compound & system & functional & remark & result \\
\hline
O in place of one Si atom in the top plane of the Mo/Si-terminated tetragonal MoSi2(110) surface & O relaxes off the site & rev-vdW-DF2 & this method missed its lab check on pure metals & substitution energy (O taken from gaseous H2O minus H2, Si returned to solid Si) 0.12 eV; segregation energy (from the like site 4.5 Å deep, negative if this site is favored) -3.41 eV \\
W in place of one Mo atom in the top plane of the Mo(100) surface & - & BEEF-vdW on rescaled rev-vdW-DF2 geometries & the same calculation in rev-vdW-DF2 missed its lab check on pure metals; a whole plane shifted sideways, so it may depend on the slab's size & substitution energy (W taken from solid W, Mo returned to solid Mo) 0.42 eV; segregation energy (from the like site 4.6 Å deep, negative if this site is favored) 0.40 eV \\